Calculated properties

r²SCAN gives neutral Xe_{i} in rhombohedral MnCr2GeSe6 [R3] (30-atom cell, from the pure elements) a formation energy of 4.7 eV.
LDA gives neutral Si_{Ge} in tetragonal Ni5GeSi [P4/mmm] (28-atom cell, from the pure elements) (remark: doubtful: it includes the strain energy of another functional's geometry) a formation energy of -0.6 eV.
AM05 gives neutral V_{Te} (site 1 of 2) in rhombohedral Pb8S3SeTe4 [R-3m] (32-atom cell, from the pure elements) (remark: doubtful: it includes the strain energy of another functional's geometry) a formation energy of 2.1 eV.
LDA gives neutral N_{i} in tetragonal Y2AgGe2 [P4/mbm] (30-atom cell, from the pure elements) (remark: doubtful: it includes the strain energy of another functional's geometry) a formation energy of -1.9 eV.
r²SCAN predicts that a neutral N interstitial in ScZrP2 [R-3m] (52-atom cell, from the pure elements) has a formation energy of 1.1 eV.
MACE-MPA-0 (machine-learned potential) predicts that a neutral Ce-on-Ba antisite in BaCeN2 [P63/mmc] (32-atom cell, from the pure elements) has a formation energy of -1.6 eV.
LDA gives neutral Te_{i} in monoclinic ordered Cd0.2Zn0.8Te [Cm] (30-atom cell, from the pure elements) (remark: doubtful: it includes the strain energy of another functional's geometry) a formation energy of 2.0 eV.
PBEsol gives neutral V_{Zn} in triclinic Au10Zn2Bi [P-1] (26-atom cell, from the pure elements) a formation energy of 1.0 eV.
r²SCAN gives neutral V_{F} in tetragonal Cs2MnF2Cl4 [I4/mmm] (36-atom cell, from the pure elements) a formation energy of 2.9 eV.
HSE06 predicts that neutral Hf_{Si} in rhombohedral Sn2HfSiO6 [R3] (40-atom cell, from the pure elements) (remark: doubtful: it includes the strain energy of another functional's geometry) has a formation energy of -2.5 eV.
vdW-DF-cx predicts that neutral V_{Nb} in monoclinic TaNb4Si3 [C2/c] (32-atom cell, from the pure elements) (remark: doubtful: it includes the strain energy of another functional's geometry) has a formation energy of 3.5 eV.
PBEsol gives neutral Ni_{Au} (10-fold site) in tetragonal BaNi4Au8 [I4/mmm] (26-atom cell, from the pure elements) (remark: doubtful: it relaxed to a cell whose proportions differ from the given one's by over 8%) a formation energy of 0.6 eV.
rVV10 gives neutral V_{S} (site 4 of 4) in trigonal Pt4S4Se3Te [P3m1] (36-atom cell, from the pure elements) a formation energy of 1.8 eV.
vdW-DF predicts that neutral Au_{Ag} in monoclinic CsAgAu2Se2 [C2/m] (36-atom cell, from the pure elements) (remark: doubtful: it includes the strain energy of another functional's geometry) has a formation energy of 0.3 eV.
r²SCAN predicts that neutral Ar_{i} in orthorhombic CaMgCu [Pbcm] (24-atom cell, from the pure elements) has a formation energy of 3.2 eV.
HSE06 gives neutral V_{Pd} (site 1 of 4) in monoclinic La3Pd8Cu [Cm] (36-atom cell, from the pure elements) (remark: doubtful: it includes the strain energy of another functional's geometry) a formation energy of 1.6 eV.
r²SCAN predicts that a neutral Ru vacancy (next to 5 Rh and 7 Ru) in Ru4Rh3 [P63/m] (28-atom cell, Ru-rich) has a formation energy of 2.1 eV.
HSE06 predicts that neutral V_{Cu} (next to 3 Al and 9 Cu) in monoclinic NiCu2Al [Cm] (36-atom cell, from the pure elements) (remark: doubtful: it includes the strain energy of another functional's geometry) has a formation energy of 1.1 eV.
vdW-DF-C09 gives neutral V_{Sb} (site 3 of 3) in tetragonal ordered In0.2Al0.8Sb [I-4m2] (30-atom cell, from the pure elements) (remark: doubtful: it includes the strain energy of another functional's geometry) a formation energy of 3.3 eV.
HSE06 gives a neutral Ga vacancy in Ti3Pt2Ga [P4/mmm] (24-atom cell, from the pure elements) (remark: doubtful: it includes the strain energy of another functional's geometry) a formation energy of 3.0 eV.
r²SCAN predicts that neutral V_{Zn} in tetragonal MgBeZn2O4 [I-42m] (40-atom cell, from the pure elements) has a formation energy of 6.0 eV.
r2SCAN+SOC predicts that neutral V_{Pd} (6-fold site) in hexagonal LaPd4B [P6/mmm] (36-atom cell, from the pure elements) (remark: doubtful: it includes the strain energy of another functional's geometry) has a formation energy of 1.5 eV.
PET-MAD-S 1.6 (machine-learned potential) predicts that a neutral N interstitial in AgZn5Ga4 [R-3m] (40-atom cell, from the pure elements) has a formation energy of 0.6 eV.
BLYP gives neutral V_{O} (site 2 of 3) in triclinic BaSnNb2O8 [P-1] (36-atom cell, from the pure elements) (remark: doubtful: it includes the strain energy of another functional's geometry) a formation energy of 5.7 eV.